crystal	space group	system	theory	remark	result
reaction Rh(EtCp)(chd)* → Rh(cyclo[CH2CHCHCHCHCH])(EtCp)* + H* on Rh(211)	-	chd: 1,3-cyclohexadiene	RPBE//rev-vdW-DF2	this method puts whole depositions too far uphill; a bond is so stretched that an adsorbate may be little more than its pieces	reaction energy (each species adsorbed separately) -1.75 eV
GaAl7N8	Cm	interstitial Co, an ordered alloy, with the pure elements as reservoirs	HSE06	a lower state may be missing; a hybrid suits this metal reservoir poorly; not checked against measurements	formation energy with Fermi level at valence band top (charge -1) 10.16 eV
Al(CH3CH(CH2)CH3)3* on Al/Sc-terminated Al3Sc(111)	-	-	detailed balance with unit sticking on optB88-vdW//rev-vdW-DF2	the same calculation in rev-vdW-DF2 missed its lab check on binding energies	log10 of the desorption rate constant in s⁻¹ (200 °C) 1.4; log10 of the desorption rate constant in s⁻¹ (300 °C) 4.4; log10 of the desorption rate constant in s⁻¹ (400 °C) 6.5
a free-standing (111) film of 5 cation layers cut from polar orthorhombic (Pca21) HfO2	-	polar axis c, with 1 × (O²⁻ added on the positive face and O²⁻ taken off on the negative face) per 45 Å² cell	r2SCAN+rVV10	not checked against measurements	effective coordination number in cation layer 1 (counted from the polarization's positive face) 5.5; effective coordination number in cation layer 2 (counted from the polarization's positive face) 6.6; effective coordination number in cation layer 3 (counted from the polarization's positive face) 7.0; effective coordination number in cation layer 4 (counted from the polarization's positive face) 6.6; effective coordination number in cation layer 5 (counted from the polarization's positive face) 5.4
elementary step MoO2I2* + H* ⟶ MoO2I* + HI* on H-precovered Mo(110) at 10.7 H per nm²	-	1.12 nm² cell	harmonic transition-state theory on optB88-vdW//rev-vdW-DF2	the same calculation in rev-vdW-DF2 missed its lab check on clean surfaces' barriers; it may split as it lands; only an estimate, as no saddle converged; may be too fast, as any rise to the separated fragments isn't counted	log10 of the forward rate constant in s⁻¹ (200 °C, per site at unit coverages) -11.5; log10 of the forward rate constant in s⁻¹ (300 °C, per site at unit coverages) -7.1; log10 of the forward rate constant in s⁻¹ (400 °C, per site at unit coverages) -4.0
gas-phase reaction Ti(NHMe)(OMe)3 → TiH(OMe)3 + HN=CH2	-	-	ωB97M-V//PBE0-D3(BJ)	not checked against measurements; the saddle lies below the separated products	activation enthalpy at 298 K (one step) 182.7 kJ/mol; Gibbs energy of activation at 298 K and 1 bar (one step) 194 kJ/mol; Gibbs energy of activation at 500 K and 1 bar (one step) 198 kJ/mol; Gibbs energy of activation at 700 K and 1 bar (one step) 201 kJ/mol
amorphous gallium-zinc oxide (2:1 Ga:Zn)	-	Zn atom (bonded to 4 O; 3.98 Å from the defect) at an O vacancy holding one H (charge -1; as H on metal; the missing O was bonded to 2 Ga and 1 Zn; nearest metals Ga at 1.4 Å, Zn at 1.5 Å, Ga at 2.1 Å, Zn at 3.1 Å and Ga at 3.3 Å)	r2SCAN	such values missed their lab check; a learned potential made the glass; metals trap two of the electrons, and in HSE06 such forms are almost never as stable as charge +1	quadrupole coupling C_Q of ⁶⁷Zn -19.9 MHz; field-gradient asymmetry η 0.74
one Pd atom on free-standing graphene with a Stone-Wales defect	-	where it lands	r2SCAN+rVV10	-	Bader charge of Pd 0.24 e; Hirshfeld moment of Pd 0.00 μB; net spin moment 0 μB; shortest Pd-C distance 2.10 Å
sinoite (Si2ON2)	-	Mg_i	DD-RSH-CAM	the guest may have taken a host atom's site; this charge state isn't settled	distance from the Mg atom to its nearest neighbour, O (charge -3) 1.84 Å; distance from the Mg atom to its nearest neighbour, O (charge -4) 1.84 Å
SiMe3F adsorbed on bare cubic TaN(100), distorted	-	coverage 0.65 per nm², reacted: split into SiC3H9 (on N) and F (on Ta), 1 Si-F bond opened	r2SCAN+rVV10	this method missed its lab check; the thin slab distorts; the surface is metastable, as it has a lower form; other products may be lower	reactive adsorption energy from the gas (negative if exothermic) -1.68 eV
rearranged form of α-cristobalite SiO2(101) with NH2	-	recoil ejection of NH2 from the surface, kick along the outward normal to the group NH2 as a whole, which has 1 N-Si bond to the surface and whose N lies 0.89 Å below the highest atom, 1.63 nm² cell at 0 K, one trajectory after a recoil of 6.516 eV	r2SCAN molecular dynamics	-	rise of the NH2 (at 6.23 fs) 0.52 Å; rise of the NH2 (at 14.63 fs) 1.07 Å; rise of the NH2 (at 24.56 fs) 1.51 Å; rise of the NH2 (at 39.56 fs) 2.00 Å; rise of the NH2 (at 58.04 fs) 2.52 Å
In–Sb oxidation by H2O2(aq) in InSb modeled as the In(OH)2(H2O)-SbH2 cluster	-	3 further explicit waters, etchant at 1 mol/L, multistep oxidation	ωB97M-V/SMD//B3LYP-D4	this method missed its lab check; includes the metal's uptake of water; the metal may hold too few waters	electronic energy of the reactant complex relative to the separated reactants -79.5 kJ/mol; electronic energy of the first transition state relative to the separated reactants (In-O forms and 2 H transfers) -28.6 kJ/mol; electronic energy of the intermediate relative to the separated reactants (with the bond whole and a new group other than water on the metal) -78.3 kJ/mol; electronic energy of the product complex relative to the separated reactants -358.9 kJ/mol
3C-SiC	-	F_C, in its lowest form at each charge	HSE06	not checked against measurements	lowest principal value of the elastic dipole (positive if it expands the crystal) (charge +2, Fermi level at the valence band top) 7.0 eV; middle principal value of the elastic dipole (positive if it expands the crystal) (charge +2, Fermi level at the valence band top) 7.3 eV; highest principal value of the elastic dipole (positive if it expands the crystal) (charge +2, Fermi level at the valence band top) 7.3 eV
gaseous IrMe3	-	name: trimethyliridium	ωB97M-V without VV10//ωB97X-D3(BJ)	-	dipole moment 0.20 D
gas-phase dissociation GeHMeCl⁺ → GeHCl + CH3⁺	-	-	ωB97M-V//ωB97X-D3(BJ)	not checked against measurements	dissociation energy at 0 K 4.08 eV
cubic diamond (C)	-	Be_C, net spin 1 μB at charge -1 and 0 μB at charge -2	r2SCAN	the carrier changes its orbital on the way; such barriers missed their lab check, and real ones can be far lower	Marcus capture barrier (hole capture at charge -2) 2.49 eV
unpassivated MgO(100) surface	-	reaction Mg* + CH3OH(g) → Mg(OCH3)* + H* (on O) at a top Mg atom (originally bonded to 5 O), 1.41 nm² cell	ωB97M-V//r2SCAN+rVV10	not checked against measurements; a state may be metastable	reaction energy of the ligand's uptake 0.48 eV
F-precovered Ir(111) (13.6 F per nm²) with adsorbed BH2	-	1.03 nm² cell	rev-vdW-DF2	this method missed its lab check on clean surfaces	formation energy (against BH3(g) and H2(g)) -0.83 eV; change in adsorption energy from the clean surface (positive if weaker) 1.45 eV
Pb1 Se1	Fm-3m, no. 225	coherent twin on (111) whose composition plane is a cation layer, repeated every 28 Å	TASK on r2SCAN geometries	not checked against measurements; a shift away from the gap comes only from the repetition	calculated band gap narrowing -0.002 eV; valence band edge relative to the perfect crystal's -0.046 eV; conduction band edge relative to the perfect crystal's -0.044 eV
H/Si0.5Ge0.5(100)-(2×1) at a coverage of one H on each dimer atom	-	etch step (*Ge)(*GeH)(*Si)SiH + H2O(g) → (*GeH)(*Si)SiH(OH) + *GeH (H2O breaking the Si-Ge back bond), at the Si that starts bonded to H at 1.49, Si at 2.36, Ge at 2.40 and Ge at 2.45 Å, whose 2.40 Å bond breaks, 1.22 nm² cell	RPBE//r2SCAN+rVV10	not checked against measurements; one random arrangement of the alloy	adsorption energy before reaction (negative if bound) 0.08 eV; reaction energy (from the separated reactants to the product) 0.53 eV; reaction energy (from the separated reactants to the product, at the best site found) 0.49 eV
SrRuO3/t-PbZr0.5Ti0.5O3 (P4mm)/SrRuO3 (001) junction with RuO2-terminated electrodes at zero bias (short circuit)	-	17 cation planes thick, ending in PbO, ordered alloy, cubic perovskite SrRuO3 strained to fit the film, abrupt single-domain model, planes counted from the interface that the polarization points away from	r2SCAN+rVV10	not checked against measurements	out-of-plane polar cation-anion offset in cation plane 13 0.43 Å; out-of-plane polar cation-anion offset in cation plane 14 0.32 Å; out-of-plane polar cation-anion offset in cation plane 15 0.42 Å; out-of-plane polar cation-anion offset in cation plane 16 0.32 Å; out-of-plane polar cation-anion offset in cation plane 17 0.40 Å
CHCCC* on Ru(10-15)	-	-	rev-vdW-DF2	-	shortest bond from adsorbate C to surface Ru 2.09 Å; longest C-C bond length within the adsorbate 1.39 Å; C-H bond length within the adsorbate 1.10 Å
amorphous mixed oxide of indium, gallium and zinc in the atomic proportions 2:2:1	-	O atom (bonded to 2 Ga and 2 Zn; 2.52 Å from the defect) at interstitial H (charge -1; as H on metal; nearest metals Ga at 1.7 Å, Zn at 1.8 Å, Zn at 2.7 Å, Ga at 3.0 Å and Ga at 3.1 Å)	HSE06 on r2SCAN geometries	such values missed their lab check; a learned potential made the glass; usually not the lowest form at this charge	quadrupole coupling C_Q of ¹⁷O -2.98 MHz
one hydrogen atom introduced into the amorphous W2N structure	-	mean over cells, without zero-point energy	RPBE on rescaled r2SCAN geometries	not checked against measurements; the glass itself settled at a site, which makes this unsure; for H in metallic glasses such barriers are mostly above the measured ones; a learned potential made the glass	activation energy of diffusion 1.05 eV